| Formula | Space group | System | Theory | Remark | Result |
|---|---|---|---|---|---|
| rhombohedral Ga₅N₃P₂ | R3̄m | - | optPBE-vdW | - | density of states within about 0.2 eV of the Fermi level 0.235 states/eV per atom |
| 2H-NbS2 | P63/mmc | - | r2SCAN+rVV10 | - | density of states within about 0.2 eV of the Fermi level 0.895 states/eV per atom |
| AlB2-type TiB2 | P6/mmm | -1.2% biaxial strain in the (10-10) plane | HSE06 | - | density of states within about 0.2 eV of the Fermi level 0.095 states/eV per atom; energy relative to the unstrained cell 5.259 meV/atom; mean in-plane stress, positive in tension -8.678 GPa |
| orthorhombic TiHg | Pmma | - | LAK | - | density of states within about 0.2 eV of the Fermi level 0.494 states/eV per atom; mean Fermi velocity 4.122 10⁵ m/s; spin polarisation near the Fermi level 14.43 %; largest spin moment on one atom 1.131 μB |
| tetragonal V₃Pd₂ | I4/mmm | using the V₃Au₂ cell parameters | LDA | - | density of states within about 0.2 eV of the Fermi level 0.976 states/eV per atom |
| tetragonal ordered In₀.₅Al₀.₅Zn | P4/mmm | - | optB88-vdW | - | density of states within about 0.2 eV of the Fermi level 0.356 states/eV per atom |
| tetragonal In₅Ni | P4/mmm | using the Mg₅Ni cell parameters | TPSS | - | density of states within about 0.2 eV of the Fermi level 0.401 states/eV per atom |
| LaCuAgGe2 | I-4m2 | - | optB88-vdW | - | density of states within about 0.2 eV of the Fermi level 0.274 states/eV per atom |
| TaRh3 | P63/mmc | - | HSE06 | - | density of states within about 0.2 eV of the Fermi level 0.485 states/eV per atom |
| tetragonal Ni₄AuIn₃ | P4/mmm | - | HSE06 | - | density of states within about 0.2 eV of the Fermi level 0.349 states/eV per atom |
| Sc2ZrIn | Pmm2 | - | WC | - | density of states within about 0.2 eV of the Fermi level 0.962 states/eV per atom; mean Fermi velocity 2.269 10⁵ m/s |
| tetragonal ordered Mo₀.₁₂₅W₀.₈₇₅ | P4/mmm | - | MS2 | doubtful | density of states within about 0.2 eV of the Fermi level 0.506 states/eV per atom |